- Li2MgMnO4 (C2/m): r2SCAN+U largest local moment 2.64 μ_B, spontaneous magnetization 0.00 T, energy by which FM order is favored over the best competing order -2 meV per magnetic atom
- LaNi2 (I4_1/amd): r²SCAN (remark: the magnetic order is undecided) largest local moment 0.14 μ_B, spontaneous magnetization 0.04 T, magnitude of the spin polarization at the Fermi level 13 %, energy by which FM order is favored over the best competing order 0.4 meV per magnetic atom
- AgCrTe2 (R3m): r2SCAN+rVV10 largest local moment 3.18 μ_B, spontaneous magnetization 0.00 T, energy by which FM order is favored over the best competing order -5 meV per magnetic atom
- Ba2CoS3 (Pnma): r²SCAN largest local moment 2.28 μ_B, spontaneous magnetization 0.00 T, energy by which FM order is favored over the best competing order -38 meV per magnetic atom
- Li2NiMnO4 (P2/c): r2SCAN+U largest local moment 2.64 μ_B, spontaneous magnetization 0.00 T, energy by which FM order is favored over the best competing order -16 meV per magnetic atom
- BaMg2CoH7 (P3m1): r2SCAN+rVV10 largest local moment 0.22 μ_B, spontaneous magnetization 0.04 T, magnitude of the spin polarization at the Fermi level 13 %, energy by which FM order is favored over the best competing order 17.2 meV per magnetic atom
- PrHg2 (P6/mmm): r²SCAN (remark: 4f moments left out) largest local moment 0.13 μ_B, spontaneous magnetization 0.04 T, magnitude of the spin polarization at the Fermi level 24 %, energy by which FM order is favored over the best competing order 6 meV per magnetic atom
- Mn3Fe6Al3C2 (P4/mmm): r²SCAN (remark: the magnetic order is undecided) largest local moment 2.71 μ_B, spontaneous magnetization 0.91 T, magnitude of the spin polarization at the Fermi level 32 %, energy by which FM order is favored over the best competing order -6 meV per magnetic atom
- Li2CoF5 (C2/m): r2SCAN+U largest local moment 3.11 μ_B, spontaneous magnetization 0.00 T, energy by which FM order is favored over the best competing order -67 meV per magnetic atom
- NiMnN (P4/mmm): r²SCAN largest local moment 3.07 μ_B, spontaneous magnetization 0.00 T, magnitude of the spin polarization at the Fermi level 0.0 %, energy by which FM order is favored over the best competing order -88 meV per magnetic atom
- Hf2IrH2 (I4/mmm): r²SCAN (remark: the magnetic order is undecided) largest local moment 0.34 μ_B, spontaneous magnetization 0.00 T, magnitude of the spin polarization at the Fermi level 0.0 %, energy by which FM order is favored over the best competing order -11.3 meV per magnetic atom
- LaAgH3 (Pm-3m): BEEF-vdW largest local moment 0.26 μ_B, spontaneous magnetization 0.12 T, magnitude of the spin polarization at the Fermi level 31 %, energy by which FM order is favored over the best competing order 10 meV per magnetic atom